Computed values

Calculations on a single Sb adatom at an A step (with a square microfacet) of Ir(111) with transition-state theory on r2SCAN+rVV10 (remark: this method missed its lab check on barriers) yield a terrace site-to-site jump frequency per path at 25 °C of 2.6e+06 s⁻¹, a terrace site-to-site jump frequency per path at 100 °C of 4e+07 s⁻¹, a terrace site-to-site jump frequency per path at 250 °C of 9.3e+08 s⁻¹ and a terrace site-to-site jump frequency per path at 400 °C of 5.3e+09 s⁻¹.